Relaxed structures from a DFT study of SiMe4 adsorbed on a free monolayer of WS2

They can include metastable forms and reference structures, such as a clean host or a free molecule. Learned potentials proposed many of the starting structures, and made any amorphous part.

A slab (C4H12S32SiW16), relaxed in r2SCAN+rVV10 with the first atom held:
65
Lattice="12.6823 0 0 -6.3411 10.9832 0 0 0 24" pbc="T T F"
S 1.585 0.915 5
S 4.756 0.915 4.998
S 7.926 0.915 4.999
S 11.097 0.915 4.999
S -0.001 3.66 4.999
S 3.171 3.66 4.999
S 6.342 3.661 5
S 9.511 3.661 5
S -1.585 6.406 4.999
S 1.585 6.406 4.999
S 4.756 6.406 4.999
S 7.926 6.406 4.999
S -3.171 9.152 4.998
S 0 9.152 4.998
S 3.17 9.152 4.998
S 6.342 9.152 4.998
W -0.001 1.831 6.562
W 3.172 1.831 6.561
W 6.341 1.83 6.561
W 9.511 1.83 6.561
W -1.586 4.576 6.561
W 1.585 4.576 6.56
W 4.756 4.576 6.561
W 7.926 4.576 6.562
W -3.171 7.321 6.561
W 0 7.321 6.561
W 3.171 7.321 6.561
W 6.341 7.321 6.561
W -4.756 10.066 6.561
W -1.585 10.067 6.56
W 1.585 10.067 6.561
W 4.756 10.067 6.56
S 1.585 0.915 8.121
S 4.757 0.913 8.123
S 7.926 0.915 8.124
S 11.095 0.913 8.123
S 0 3.662 8.124
S 3.17 3.662 8.123
S 6.341 3.66 8.125
S 9.512 3.66 8.125
S -1.585 6.406 8.124
S 1.585 6.406 8.123
S 4.756 6.406 8.124
S 7.926 6.407 8.125
S -3.169 9.151 8.123
S 0 9.152 8.123
S 3.171 9.152 8.123
S 6.339 9.151 8.123
H 3.141 1.81 10.548
H -4.754 10.094 10.542
H 0.031 1.806 10.551
C 0.057 1.786 11.644
C 3.116 1.791 11.64
C -4.75 10.121 11.635
H 4.032 1.3 11.98
H 11.826 1.29 11.984
H 0.023 2.821 11.992
H 3.147 2.827 11.987
H -3.864 9.577 11.973
H 7.053 9.572 11.979
Si 1.589 0.903 12.263
C 1.591 0.898 14.136
H 0.711 0.386 14.532
H 2.475 0.389 14.529
H 1.59 1.914 14.536

A slab (C4H12S32SiW16), relaxed in r2SCAN+rVV10 with the first atom held:
65
Lattice="12.6823 0 0 -6.3411 10.9832 0 0 0 24" pbc="T T F"
S 1.585 0.915 5
S 4.756 0.915 4.998
S 7.927 0.915 4.999
S 11.097 0.915 4.999
S 0 3.662 5.001
S 3.17 3.662 5.001
S 6.34 3.662 4.999
S 9.512 3.662 4.999
S -1.585 6.407 5.001
S 1.585 6.407 5.002
S 4.755 6.407 5.001
S 7.926 6.407 4.999
S -3.171 9.153 5
S 0 9.152 5.001
S 3.17 9.152 5.001
S 6.341 9.153 5
W -0.001 1.831 6.562
W 3.171 1.831 6.562
W 6.342 1.831 6.56
W 9.511 1.831 6.561
W -1.585 4.577 6.563
W 1.585 4.576 6.564
W 4.756 4.577 6.563
W 7.926 4.576 6.561
W -3.171 7.322 6.562
W 0 7.323 6.564
W 3.171 7.323 6.564
W 6.341 7.322 6.562
W -4.756 10.068 6.563
W -1.585 10.069 6.562
W 1.585 10.068 6.563
W 4.755 10.069 6.562
S 1.585 0.918 8.123
S 4.758 0.917 8.123
S 7.926 0.917 8.124
S 11.095 0.917 8.124
S -0.001 3.66 8.126
S 3.171 3.66 8.126
S 6.342 3.661 8.124
S 9.511 3.661 8.124
S -1.586 6.407 8.126
S 1.585 6.407 8.127
S 4.757 6.407 8.126
S 7.926 6.405 8.124
S -3.169 9.152 8.123
S -0.001 9.154 8.126
S 3.171 9.154 8.126
S 6.34 9.152 8.124
H -3.193 10.978 10.525
H -4.755 8.294 10.604
H -6.31 10.965 10.579
C 3.139 0.011 11.618
C 0.08 0.002 11.67
C -4.725 8.342 11.695
H 3.17 1.058 11.93
H 0.056 1.05 11.98
H -3.829 7.807 12.022
H -2.28 10.517 11.959
H 5.515 10.505 12.047
H 7.088 7.798 12.072
Si -4.718 10.12 12.287
C -4.683 10.159 14.159
H 1.664 0.203 14.533
H -3.793 9.66 14.549
H -5.556 9.658 14.583

A slab (C4H12S32SiW16), relaxed in r2SCAN+rVV10 with the first atom held:
65
Lattice="12.6823 0 0 -6.3411 10.9832 0 0 0 24" pbc="T T F"
S 1.585 0.915 5
S 4.756 0.915 5
S 7.926 0.914 5
S 11.097 0.915 5
S 0 3.662 5
S 3.17 3.662 5
S 6.341 3.661 4.999
S 9.511 3.661 4.999
S -1.585 6.408 5
S 1.585 6.407 5.003
S 4.755 6.408 5
S 7.926 6.407 5
S -3.17 9.153 5
S 0 9.153 5.003
S 3.17 9.153 5.003
S 6.34 9.153 5
W -0.001 1.831 6.562
W 3.171 1.831 6.562
W 6.341 1.831 6.562
W 9.511 1.831 6.562
W -1.586 4.577 6.561
W 1.585 4.576 6.564
W 4.756 4.577 6.562
W 7.926 4.577 6.562
W -3.171 7.322 6.562
W 0 7.322 6.565
W 3.171 7.322 6.565
W 6.341 7.322 6.562
W -4.756 10.067 6.562
W -1.586 10.068 6.564
W 1.585 10.068 6.565
W 4.756 10.068 6.564
S 1.585 0.915 8.121
S 4.757 0.917 8.125
S 7.926 0.917 8.125
S 11.096 0.917 8.125
S -0.003 3.662 8.124
S 3.173 3.662 8.125
S 6.341 3.661 8.124
S 9.511 3.661 8.124
S -1.586 6.406 8.125
S 1.585 6.406 8.127
S 4.757 6.406 8.125
S 7.926 6.407 8.124
S -3.171 9.151 8.125
S -0.001 9.153 8.127
S 3.171 9.153 8.127
S 6.342 9.151 8.125
H 0.042 0.027 10.605
H 3.146 0.048 10.595
H 1.572 2.736 10.57
C 0.073 0.05 11.697
C 3.131 0.087 11.687
C 1.57 2.719 11.662
H 11.835 0.531 12.041
H 4.041 0.599 12.009
H 0.678 3.256 11.996
H 2.444 3.281 12
H 6.4 9.998 12.048
H -3.161 10.041 12.052
Si 1.593 0.96 12.307
C 1.6 0.983 14.179
H 0.715 1.488 14.572
H 2.478 1.507 14.565
H -4.729 10.954 14.589
